First-principles data

S diffusion along the Σ5 (210)[001] symmetric tilt grain boundary in fcc Ag was studied in RPBE (remark: the same calculation in r2SCAN missed its lab check; may depend on the cell's width), where its energy of the S_Ag–V_Ag pair relative to the most stable S state there equals 0.06 eV.

Within r2SCAN+rVV10, Hf₀.₅Zr₀.₅O₂, tetragonal, S.G. P42/nmc, 6.25% of cation sites occupied by Si (clamped to the polar phase's (001) plane at +1% biaxial strain, in its own lowest orientation, one quasi-random Hf15Zr15Si2O64 cell) (remark: this method missed its lab check; the tetragonal cell is distorted, and is tetragonal only on average; linear only in small fields) is found to have an εr^S (static, mean) of 30.6, a static εzz at fixed strain, z along the film normal and the fourfold axis normal to z of 36.3, a smallest principal component of the clamped static dielectric tensor of 19.3, an intermediate principal clamped static permittivity ε^S of 28.9 and a largest eigenvalue of the static dielectric tensor at fixed strain of 43.7.

the reaction Ru(EtCp)(dmpd)* + O* → Ru(dmpd)* + cyclo[C(CH2CH3)(O)CHCHCHCH]* on Ru(0001) precovered with 7.5 O per nm² (1.59 nm² cell, dmpd: 2,4-dimethylpentadienyl) was studied in rev-vdW-DF2 (remark: this method missed its lab check on clean surfaces' barriers; the path may rise further; only an estimate, as no saddle converged), where its E_act vs. separately adsorbed reactants equals 2.52 eV.

the intermediate in the aqueous cleavage of the Si-O bond of Si(C2H5)(OH)2-OSiH3 (a cluster model of a low-k film or a silane's monolayer) by F⁻ (3 further explicit waters, etchant at 1 mol/L, associative path; at this point: adduct) was studied in B3LYP-D4/C-PCM, where its Si–O_LG distance (LG: leaving group) equals 1.734 Å, its interatomic distance between Si and F in the new bond equals 1.852 Å and its angle between the newly bound group and the leaving group at the reaction center equals 171 °.